Computed values

monoclinic Ti3VC2N2 (space group C2/m)
functional: DFT-PBE
lattice constant a: 5.201 Å
length of lattice vector b: 3.003 Å
lattice constant c: 9.962 Å
mass density: 5.346 g/cm3
nearest-neighbor distance averaged over all atoms: 2.112 Å
average nearest-neighbor distance around Ti (CN = 6): 2.132 Å

Hf2TaC3 (space group I4/mmm), neutral Ta vacancy, 30-atom cell
functional: DFT-PBE
DOS within ~0.4 eV of EF: 0.225 states/eV per atom